With r²SCAN, we obtain for titanium-doped ZrO₂ in the polar Pca2_1 phase, Ti on 6.25% of cation sites ((111) film at -3% biaxial strain, one quasi-random Zr30Ti2O64 cell, single domain, axis 1 the long one and 3 along the polarization as counted from fluorite) (remark: not checked against measurements) a piezoelectric strain coefficient d33,f of a clamped thin film, normal to the film plane of -4.44 pm/V.

Calculations on the noncentrosymmetric orthorhombic Pca2₁ polymorph of ZrO₂ ((011) film at -2% biaxial strain, single domain, axis 1 the long one and 3 along the polarization as counted from fluorite) with LDA (remark: not checked against measurements) yield a piezoelectric strain coefficient d33,f of a clamped thin film, normal to the film plane of -1.57 pm/V.

With r²SCAN, we obtain for wurtzite AlN doped with 16.7% La on the cation sites ((0001) film at +2% biaxial strain, one quasi-random Al40La8N48 cell, single domain) (remark: the same calculation in r2SCAN+rVV10 missed its lab check) a piezoelectric strain coefficient d33,f of a clamped thin film, normal to the film plane of 5.19 pm/V.

With r²SCAN, we obtain for wurtzite AlN with La on 33.3% of the cation sites ((0001) film at +1% biaxial strain, one quasi-random Al32La16N48 cell, single domain) (remark: the same calculation in r2SCAN+rVV10 missed its lab check) a piezoelectric strain coefficient d33,f of a clamped thin film, normal to the film plane of 5.17 pm/V.

Calculations on polar orthorhombic (Pca21) Hf₀.₅Zr₀.₅O₂ with Er on 6.25% of the cation sites and compensating vacancies on 1.56% of the O sites ((111) film at +2% biaxial strain, one quasi-random Hf15Zr15Er2O63 cell, single domain, axis 1 the long one and 3 along the polarization as counted from fluorite) with GGA-PBEsol (remark: not checked against measurements) yield a piezoelectric strain coefficient d33,f of a clamped thin film, normal to the film plane of 0.66 pm/V.

Calculations on Mg and Ti co-doped wurtzite AlN (8.33% and 8.33% of cation sites, respectively) ((0001) film at -1% biaxial strain, one quasi-random Al40Mg4Ti4N48 cell, single domain) with GGA-PBEsol (remark: the same calculation in r2SCAN+rVV10 missed its lab check) yield a piezoelectric strain coefficient d33,f of a clamped thin film, normal to the film plane of 5.38 pm/V.

With LDA, we obtain for wurtzite GaN doped with 8.33% Sc on the cation sites ((0001) film at -1% biaxial strain, one quasi-random Ga44Sc4N48 cell, single domain) (remark: the same calculation in r2SCAN+rVV10 missed its lab check) a piezoelectric strain coefficient d33,f of a clamped thin film, normal to the film plane of 2.23 pm/V.

With GGA-PBEsol, we obtain for polar orthorhombic (Pca21) Hf₀.₅Zr₀.₅O₂ with Ga on 12.5% of the cation sites and compensating vacancies on 3.12% of the O sites ((111) film at 0% biaxial strain, one quasi-random Hf14Zr14Ga4O62 cell, single domain, axis 1 the long one and 3 along the polarization as counted from fluorite) (remark: not checked against measurements) a piezoelectric strain coefficient d33,f of a clamped thin film, normal to the film plane of -2.81 pm/V.